DFT results

[HSE12s] Pd8TeS (space group P-4), -1.6% biaxial strain in the (001) plane: DOS within ~0.2 eV of EF = 0.337 states/eV per atom, E(ε) − E(0) = 3.904 meV atom⁻¹, mean biaxial stress (tension positive) = -2.417 GPa
[DFT-r2SCAN] HfTaNi2Ge4 (space group P4mm) (remark: doubtful: the cells may be in different spin or electronic states, so their differences needn't come from the stated change): DOS within ~0.2 eV of EF = 0.758 states/eV per atom
[DFT-PBEsol] TiVCN (space group P4mm): DOS within ~0.2 eV of EF = 0.534 states/eV per atom, Hill-averaged shear modulus GH = 202.9 GPa, Hill-averaged Young's modulus = 497.7 GPa, c11 = 560.0 GPa, c12 = 206.9 GPa, c13 = 141.2 GPa
[DFT-HSE06] BaAuAl6 (space group P4/mmm): DOS within ~0.2 eV of EF = 0.219 states/eV per atom